{"formula": "Mo₂Ta₃W (110)", "sg": "P4/mmm", "case": "9.0-Å-thick slab", "xc": "r²SCAN", "density of electronic states g(E) within roughly 0.2 eV on either side of the Fermi level [states/eV per atom]": 0.807}